First-principles data

Crystal  Symmetry  Functional  Nearest neighbours (Pu–O) [Å]  Nearest neighbours (Mg–O) [Å]  Nearest neighbours (Ba–O) [Å]
barium magnesium plutonium oxide (Ba2MgPuO6)  Fm-3m, No. 225  r²SCAN  2.06  2.11  2.95